{"compound": "ligand-exchange pathway from RhCl(PF3)2 + SiH2Cl2 to RhH(PF3)2 + SiHCl3 in the gas phase", "method": "PBE0-D3(BJ)//ωB97X-D3(BJ)", "remark": "not checked against measurements", "ΔH of reaction at 298 K [kJ/mol]": 1.6}